Calculated properties

| Crystal | Symmetry | Case | Theory | Remark | Result |
|---|---|---|---|---|---|
| ordered Hg0.8Zn0.2Se0.4Te0.6 | R3m, #160 | +3% [0001]/[1-100] shear strain | Stillinger-Weber (force field) | - | strain energy Es 1.323 meV atom⁻¹; τ_shear 0.470 GPa |
| Sn | Cmcm, #63 | ε_biax = +1.5% in the (001) plane | PET-MAD-S 1.6 (machine-learned potential) | - | strain energy Es 3.493 meV atom⁻¹; average in-plane stress (tensile positive) 0.987 GPa |
| La3YLu2O9 | P3m1 | -2% biaxial strain in the (10-10) plane | SevenNet-0 (machine-learned potential) | - | strain energy Es 1.961 meV atom⁻¹; average in-plane stress (tensile positive) -1.265 GPa |
| Cr8Al | I4/mmm, #139 | -0.5% uniaxial strain parallel to [001] | PET-OMat-S (machine-learned potential) | - | strain energy Es 0.299 meV atom⁻¹; uniaxial stress (+ tensile, − compressive) -1.620 GPa |
| Eu2AgAuAs2 | P-6m2, #187 | +3% [1-100] uniaxial strain, lateral dimensions fixed | MACE-MPA-0 (machine-learned potential) | - | strain energy Es 6.719 meV atom⁻¹; uniaxial stress (+ tensile, − compressive) 2.843 GPa |
| CsScH2P2O8 | P21/c, #14 | +1.5% uniaxial strain parallel to [100] | r²SCAN | - | strain energy Es 0.801 meV atom⁻¹; uniaxial stress (+ tensile, − compressive) 1.345 GPa |
| Pb2CdSnSe2S2 | Pm, #6 | ε_biax = -0.8% in the (100) plane | r²SCAN | - | strain energy Es 0.791 meV atom⁻¹; average in-plane stress (tensile positive) -0.616 GPa |
| Mg3TeSe2 | Immm | +2% biaxial strain in the (010) plane, other dimensions held | PET-OMat-S (machine-learned potential) | - | strain energy Es 7.095 meV atom⁻¹; average in-plane stress (tensile positive) 2.341 GPa |
| HfZrAg8 | C2/m | +2.4% uniaxial strain along [100] | r²SCAN | doubtful | strain energy Es 2.587 meV atom⁻¹ |
| RbUO3Cl | P21/m, #11 | +1% uniaxial strain parallel to [100] | PET-OMat-S (machine-learned potential) | - | strain energy Es 0.252 meV atom⁻¹; uniaxial stress (+ tensile, − compressive) 0.363 GPa |
| A15 Nb3Sn | Pm-3n, #223 | ε_biax = -2% in the (110) plane | PET-OMat-S (machine-learned potential) | - | strain energy Es 8.282 meV atom⁻¹; average in-plane stress (tensile positive) -4.008 GPa |
| KNbS3 | Amm2, #38 | -3.6% [001] uniaxial strain, lateral dimensions fixed | GGA-PBEsol | doubtful: the k-mesh, or the interpolation on it, may be too coarse | strain energy Es 6.569 meV atom⁻¹ |